Compound & Space group & Method & Iodine 5p band centre (filled states only, valence band top at zero) [eV] \\
\hline
monoclinic Pb₃Po₂I₂ & C2/m & r2SCAN+rVV10 & -2.63 \\